{"compound": "amorphous InGaZnO4 of low density (4.75 g/cm³)", "system": "O atom (bonded to 1 In, 1 Ga and 1 Zn; 3.53 Å from the defect) at an O vacancy holding one H (charge +1; as H on metal; the missing O was bonded to 1 In, 1 Ga and 1 Zn; nearest metals In at 2.0 Å, Zn at 2.0 Å, Ga at 3.4 Å, In at 3.6 Å and Zn at 4.1 Å)", "method": "r2SCAN", "remark": "not checked against measurements; a learned potential made the glass; without the cell's charged background, about 0.2 eV higher per unit of positive charge; with the core hole its sign may differ", "O 1s XPS binding energy shift (initial-state approximation) referenced to the mean of all O sites in the defect-free film [eV]": -0.26, "initial-state contribution to the O 1s binding energy shift, referenced to the same atom with no defect present [eV]": 0.23}
{"compound": "HfO2:Mg (Pca2₁, 3.12% cation-site substitution, 1.56% of O sites vacant for charge balance)", "system": "(111) film, biaxial strain ε = -3%, one quasi-random cation arrangement in a Hf31MgO63 cell", "method": "r2SCAN", "remark": "not checked against measurements", "lattice constant a [Å]": 5.171, "cell length b [Å]": 4.984, "unit-cell parameter c [Å]": 5.024}
{"compound": "amorphous TiO2", "system": "reaction Ti-O + HF → Ti-F + H-O of one molecule with one Ti-O bond, mean over 3 typical bonds", "method": "rev-vdW-DF2 on r2SCAN+rVV10 geometries", "remark": "the same calculation in r2SCAN+rVV10 missed its lab check on reaction energies; a learned potential made the glass; the search is unsure in glasses with a metal; many such bonds gave no path; at some sites the attacked bond doesn't fully break", "Δ_rE relative to the infinitely separated molecule and glass, negative if exoergic [eV]": 0.21}
{"compound": "sp²-bonded a-BN", "system": "one H2 molecule, static geometry at the minimum-energy site of one simulation cell, centre 3.05 Å from the closest atom of the guest-free glass, closest contact H···B = 2.97 Å", "method": "r2SCAN+rVV10", "remark": "the glass is a bond-switching model; for the intact gas, which may also react with the glass", "molecular Bader charge [e]": -0.01, "guest molecule bond length [Å]": 0.748, "max. glass-atom displacement [Å]": 0.02, "glass-network distortion energy ΔE_dist [eV]": 0.00}
{"compound": "short-circuited metal-insulator-metal stack (metal: Mo(110), insulator: wurtzite AlN(0001))", "system": "10 cation planes thick, bcc Mo strained to fit the film, abrupt single-domain model, at the interface that the polarization points away from", "method": "r2SCAN+rVV10", "remark": "not checked against measurements", "interplanar distance from the film's interfacial cation layer to the nearest electrode plane [Å]": 2.62, "corrugation of the electrode plane nearest the film [Å]": 0.03, "net Bader charge on the half of the electrode adjacent to the interface [e/nm²]": 4.24, "mean Bader charge q_Bader of the film's outermost N [e]": -2.17, "maximum vertical offset Δz of the film's N from its outermost cations (positive toward the electrode) [Å]": 0.73}
{"compound": "Tb-doped tetragonal (P42/nmc) Hf0.5Zr0.5O2 with Tb on 12.5% of cation sites and compensating vacancies on 3.12% of O sites", "system": "zero external stress, random alloy modelled by one Hf14Zr14Tb4O62 SQS", "method": "PBEsol", "remark": "not checked against measurements; the tetragonal cell is distorted, and is tetragonal only on average; nearer to cubic than to tetragonal", "shortest edge length of the pseudo-cubic unit cell [Å]": 5.111, "intermediate pseudo-cubic cell parameter [Å]": 5.121, "longest pseudocubic axis [Å]": 5.127}
{"compound": "the aqueous equilibrium [ZrCl5(H2O)]⁻ + Cl⁻ ⇌ [ZrCl6]²⁻ + H2O", "method": "ωB97M-V/SMD//B3LYP-D4 with 12 explicit outer waters", "remark": "this method missed its lab check; the method's mean absolute error on like measurements is 1.8 log units", "common logarithm of the equilibrium binding constant at 25 °C": -5.7, "standard Gibbs energy of reaction (Δ_rG°) at 25 °C [kJ mol⁻¹]": 32.7}
{"compound": "isolated neutral Be–I diatomic system", "system": "vs. E_cm, classical scattering on the repulsive part of V(r), lowest state found", "method": "scalar-relativistic LDA", "remark": "not checked against measurements", "transport cross section at 100 eV [Å²]": 2.67, "transport cross section at 300 eV [Å²]": 1.42, "transport cross section at 1000 eV [Å²]": 0.623}
{"compound": "Ga–N bond cleavage in Ga(OH)2(H2O)-NH2 (a cluster model of GaN) by HCl in aqueous solution", "system": "3 extra explicit H2O, [preassociated etchant] = 1 M, via initial coordination of the entering group to the metal", "method": "ωB97M-V/SMD//B3LYP-D4", "remark": "this method missed its lab check; includes the metal's uptake of water; the metal may hold too few waters", "Gibbs free energy of the reactant complex relative to the separated reactants at 25 °C [kJ mol⁻¹]": -18.8, "free energy of the Ga–Cl bond-forming transition state TS1 relative to the isolated reactants at 25 °C [kJ mol⁻¹]": -14.0, "ΔG of the intermediate vs. separated reactants (bond intact, new ligand other than H2O on the metal, 25 °C) [kJ mol⁻¹]": -32.9, "free energy of the second transition state (Ga–N bond breaking) relative to the isolated reactants at 25 °C [kJ mol⁻¹]": 6.6, "relative Gibbs energy of the post-reaction complex (25 °C, separated reactants as zero) [kJ mol⁻¹]": -38.2}
{"compound": "HCHO adsorbed on Ru(0001) precovered with 1.9 (EtCp) per nm²", "system": "1.59 nm² cell", "method": "rev-vdW-DF2", "remark": "this method missed its lab check on clean surfaces; the clean surface's cell may differ in width", "change in adsorption energy relative to the clean surface (positive = weaker binding) [eV]": 0.08}
{"compound": "dissociation of Ta(NH3)Br3* into Ta(NH3)Br2* and Br* on N-terminated ε-TaN(10-11)", "method": "rev-vdW-DF2", "length of the breaking Ta-Br bond in the transition state [Å]": 3.39, "magnitude of the TS imaginary frequency with the slab atoms held fixed [cm-1]": 67, "net adsorbate charge at the transition state from Bader analysis [e]": -0.19, "E_ZPE(TS) − E_ZPE(IS) [eV]": -0.02}
{"compound": "YPdSi", "space_group": "Pmmn", "system": "crystal structure from r2SCAN, cell edges a, c, b in order of increasing length", "method": "LAK + Boltzmann transport with a constant mean free path", "remark": "not checked against measurements", "orbital contribution to the transverse MR ratio (3-axis avg., B·λ = 100 T·nm) [%]": 2.1, "orbital contribution to the transverse MR ratio (3-axis avg., B·λ = 1000 T·nm) [%]": 44, "three-axis-averaged longitudinal orbital magnetoresistance at Bλ = 100 T·nm [%]": 0.74, "three-axis-averaged longitudinal orbital magnetoresistance at Bλ = 1000 T·nm [%]": 10}
{"compound": "a-Si3N4 with an areal density of 4.3 per nm² for NH2 and 4.3 per nm² for NH", "system": "reaction N-H* + SiMe2Cl2 → N-SiMe2Cl* + HCl (SiMe2Cl2 = dichlorodimethylsilane), A = 1.16 nm², P = 10 Pa", "method": "transition-state theory on ωB97M-V//r2SCAN+rVV10", "remark": "r2SCAN+rVV10 missed its lab check on sticking probabilities; its edge-sharing tetrahedra may be unusually reactive; one patch of a glass that a learned potential made; the slab has a lower form", "Arrhenius activation energy of the surface reaction starting from the adsorbed state at 250 °C [eV]": 0.64, "log10(k/s⁻¹) from the adsorbed state at 250 °C": 6.3, "log10 of the fraction of impinging molecules that react at 250 °C": -5.6}
{"compound": "amorphous InZnO_x (In/Zn = 2/1)", "system": "In atom (bonded to 6 O; 2.86 Å from the defect) at interstitial H (charge -1; as a hydroxyl; nearest metals Zn at 2.3 Å, Zn at 2.5 Å, In at 2.7 Å, In at 2.9 Å and In at 2.9 Å)", "method": "HSE06 on r2SCAN geometries", "remark": "such values missed their lab check, which had only other elements; a learned potential made the glass; it may ionize in a larger cell; metals trap two of the electrons, and in HSE06 such forms are almost never as stable as charge +1; includes a lasting rearrangement of the glass", "¹¹⁵In C_Q [MHz]": -184}
{"compound": "amorphous SiO2 with 4.1 OH per nm²", "system": "reaction O-[C4H12NSi]* + HfCp2Me2 → O-Hf(C5H5)2Me* + [C4H12NSi]Me (HfCp2Me2 = bis(cyclopentadienyl)dimethylhafnium) at a full inhibitor layer of bis(dimethylamino)dimethylsilane (bound by SiMe2(NMe2)2 + H* → SiC4H12N* + C2H7N; 2.1 per nm²), less one molecule per cell,, 1.45 nm² cell", "method": "r2SCAN+rVV10", "remark": "not checked against measurements; a higher saddle may lie on the way; from a constrained structure, not a true saddle; one patch of a glass that a learned potential made; the reference layer relaxed to a lower form; the slab has a lower form", "TS energy relative to separated reactants [eV]": 2.17, "energy barrier with respect to the adsorbed state [eV]": 2.99}
{"compound": "a free-standing (001) film of 3 cation layers cut from polar orthorhombic (Pca21) Hf0.5Zr0.5O2", "system": "polar axis c, Hf and Zr in alternate planes, 1×2 cell, with 1 × (O²⁻ added on the positive face and O²⁻ taken off on the negative face) per 53 Å² cell, faces named by its polarization as cut", "method": "r2SCAN+rVV10", "remark": "not checked against measurements; the film left that phase as it relaxed, and what it became depends on the search", "layer-resolved ECoN, cation layer 1 from the positive (P+) polar surface": 4.8, "layer-resolved ECoN, cation layer 2 from the positive (P+) polar surface": 5.9, "layer-resolved ECoN, cation layer 3 from the positive (P+) polar surface": 4.9}